tetragonal Ga2Ru2Sr (#139) by DFT (r2SCAN) -> volume 19.2 Å³/atom